First-principles data

According to transition-state theory on r2SCAN+rVV10, the reaction N-Si(NCO)3* + NH3 → N-Si(NCO)2(NH2)* + HNCO (co-reactant's ligand exchange; following N-H* + Si(NCO)4 → N-Si(NCO)3* + HNCO; the grafted Si is bonded to one NH of the surface) on (0001)-oriented beta-Si₃N₄ with surface concentrations of 6.0 NH₂/nm2 and 6.0 NH/nm2 (1.50 nm² supercell) (remark: this method missed its lab check on barriers; a higher saddle may lie on the way; the products lie above the transition state) has a log10 of the rate constant of crossing the barrier in s⁻¹ (from the adsorbed state, 300 °C) of 7.0 and a log10 of the rate constant of crossing the barrier in s⁻¹ (from the adsorbed state, 400 °C) of 7.6.